{"compound": "wurtzite BeS", "space_group": "P63mc", "method": "r2SCAN", "lowest optical phonon at the zone centre (negative if imaginary) [cm⁻¹]": 165.8}
{"compound": "Lu4N2O3", "space_group": "C2/m", "method": "PBEsol", "lowest optical phonon at the zone centre (negative if imaginary) [cm⁻¹]": 70.94, "mean electronic relative permittivity": 5.663, "long-wavelength refractive index (mean over directions)": 2.380}
{"compound": "GePb5Sn2", "space_group": "Pm, monoclinic", "system": "+3% biaxial strain in the (001) plane", "method": "r2SCAN", "lowest optical phonon at the zone centre (negative if imaginary) [cm⁻¹]": 16.81}
{"compound": "Al3Hf2Zn", "space_group": "R-3m, rhombohedral", "method": "r2SCAN", "lowest optical phonon at the zone centre (negative if imaginary) [cm⁻¹]": 122.5}
{"compound": "rhombohedral graphite (carbon)", "system": "at 4.5 GPa", "method": "rev-vdW-DF2", "lowest optical phonon at the zone centre (negative if imaginary) [cm⁻¹]": 843.0}
{"compound": "Cd2S2TeZn", "space_group": "P3m1, trigonal", "method": "PET-OMat-S (machine-learned potential)", "lowest optical phonon at the zone centre (negative if imaginary) [cm⁻¹]": 33.68, "mean lattice thermal conductivity at 300 K [W/(m K)]": 2.051, "lattice thermal conductivity across the c axis at 300 K [W/(m K)]": 2.111, "lattice thermal conductivity along the c axis at 300 K [W/(m K)]": 1.929, "mean lattice thermal conductivity at 300 K with a single isotope of each element [W/(m K)]": 2.072}
{"compound": "I6InLaRb2", "space_group": "R3, rhombohedral", "system": "at 1 GPa", "method": "r2SCAN", "lowest optical phonon at the zone centre (negative if imaginary) [cm⁻¹]": 25.80}
{"compound": "LaAlCN2O2", "space_group": "P3m1", "method": "SevenNet-l3i5 (machine-learned potential)", "lowest optical phonon at the zone centre (negative if imaginary) [cm⁻¹]": -220.5}
{"compound": "PPt5Si", "space_group": "P4/mmm, tetragonal", "method": "PBEsol", "lowest optical phonon at the zone centre (negative if imaginary) [cm⁻¹]": -42.74}
{"compound": "AlGaSSe2", "space_group": "Cc, monoclinic", "system": "-1.5% biaxial strain in the (001) plane", "method": "PET-MAD-S 1.6 (machine-learned potential)", "lowest optical phonon at the zone centre (negative if imaginary) [cm⁻¹]": 66.67}
{"compound": "AgBiNa2", "space_group": "Cmcm, orthorhombic", "method": "PBEsol", "lowest optical phonon at the zone centre (negative if imaginary) [cm⁻¹]": 42.97}
{"compound": "D019 Ir3Mo", "system": "+1.5% biaxial strain in the (0001) plane, other dimensions held", "method": "HSE06", "lowest optical phonon at the zone centre (negative if imaginary) [cm⁻¹]": 96.47}